[r²SCAN] Ti2NbCo6Ni3 (R3m), under biaxial strain of +1% in the (11-20) plane, other dimensions fixed: density of states N(E) averaged over approximately E_F ± 0.4 eV = 0.965 states/eV per atom, strain energy = 3.922 meV atom⁻¹, mean biaxial stress (tension positive) = 5.275 GPa
[r²SCAN] Mg5ZnSe5Te (P3): mean atomic volume = 26.7 Å³ per atom
[HSE06+D3] C20H16Br2 (P-1), under biaxial strain of +1.5% in the (001) plane, other dimensions fixed: calculated band gap E_g = 4.26 eV
[GGA-PBEsol] HfTa3Nb4 (I4/mmm): E_f = 0.04 eV atom⁻¹
[optPBE-vdW] Co2PdCu2 (C2/m): density of states N(E) averaged over approximately E_F ± 0.2 eV = 0.786 states/eV per atom, spin polarization near E_F = -61.85 %, max. atomic spin moment m_s = 1.603 Bohr magnetons
[PBEsol+DMFT] Ta5Mo (P-3m1): largest screened d-shell local moment in the paramagnetic phase = 0.030 Bohr magnetons, instantaneous d-shell moment (maximum over sites) = 1.734 Bohr magnetons, quasiparticle mass renormalization = 1.012
[BEEF-vdW] Hf4ZnGaN2 (P-6m2), +2% uniaxial strain parallel to [11-20]: density of states N(E) averaged over approximately E_F ± 0.2 eV = 0.309 states/eV per atom
[GW (G0W0 from r2SCAN)] Ag2HgSnSTe3 (Cm), -0.8% (010) biaxial strain (remark: doubtful): calculated band gap E_g = 0.22 eV